| compound | symmetry | functional | result |
|---|---|---|---|
| MgAl2H8 (magnesium alanate) | P2 | derived from G0W0 with the Bethe-Salpeter equation (from r2SCAN) | theoretical optical bandgap mismatch relative to a target of 5.2 eV 0.52 eV |
| MgBe5P4 | R3m | r2SCAN | net spin moment 0.00 μB/atom |